DFT results

| crystal | functional | remark | energy barrier measured from the isolated adsorbed reactants [eV] |
|---|---|---|---|
| Al(CH3)2(a) + CoCl2(a) → Al(CH3)2Cl(a) + CoCl(a) on a Co(0001) surface | rev-vdW-DF2 | this method missed its lab check; the path may rise further; only an estimate, as no saddle converged; a reactant or product has no intact minimum; further bonds break past the saddle | 0.26 |